First-principles data

formula & space group & case & functional & remark & result \\
\hline
α-Al$_2$O$_3$ & R-3c & carbon-lanthanum pair ($\mathrm{C_{O}}$–$\mathrm{La_{Al}}$), lowest-energy configuration for each charge state & DD-r2SCAN & not checked against measurements & V$_{rel}$ (q = 0) 22.1 Å³; slope of the defect formation energy versus biaxial strain in the (001) plane (tensile positive) for charge state 0 -641 meV/%; dE_f/dε for uniaxial stress ∥ [100] (ε > 0 in tension, q = 0, min. over orientations) -340 meV/%; dE_f/dε for uniaxial stress ∥ [100] (ε > 0 in tension, q = 0, max. over orientations) -120 meV/% \\
monoclinic HfO$_2$ & P2$_1$/c & calcium-niobium pair ($\mathrm{Ca_{Hf}}$–$\mathrm{Nb_{Hf}}$), lowest-energy configuration for each charge state & DFT (r2SCAN) & the pair may not be bound; not checked against measurements & trace of the relaxation volume tensor for q = -3, E$_F$ at the VBM 13.5 Å³; ΔV$_{rel}$ (q = -3, E$_F$ = E$_C$) 10.9 Å³ \\
β-Ga$_2$O$_3$ & - & magnesium-tin pair ($\mathrm{Mg_{Ga}}$–$\mathrm{Sn_{Ga}}$), lowest-energy configuration for each charge state & HSEsol & not checked against measurements & V$_{rel}$ (q = 0) 8.6 Å³; slope of the defect formation energy versus biaxial strain in the (001) plane (tensile positive) for charge state 0 -142 meV/%; strain derivative of the defect formation energy under uniaxial tension along [100], charge state 0 -32 meV/% \\
4H-CSi & - & phosphorus-carbon pair ($\mathrm{P_{Si}}$–$\mathrm{C_{i}}$), lowest-energy configuration for each charge state & hybrid DFT (HSE06) & the spin is unsure; not checked against measurements & trace of the relaxation volume tensor for q = +1, E$_F$ at the VBM 10.4 Å³; ΔV$_{rel}$ (q = +1, E$_F$ = E$_C$) 10.8 Å³; strain derivative of the defect formation energy, dE_f/dε, for biaxial tension in the (001) plane, q = +1, E$_F$ at the VBM -277 meV/%; dE_f/dε for uniaxial stress ∥ [100] (ε > 0 in tension, q = +1, E$_F$ = E$_{VBM}$, min. over orientations) -153 meV/%; strain coefficient of the formation energy (tension positive) for uniaxial loading along [100] with free lateral relaxation, most positive over orientations, charge +1, Fermi level at E$_V$ -23 meV/% \\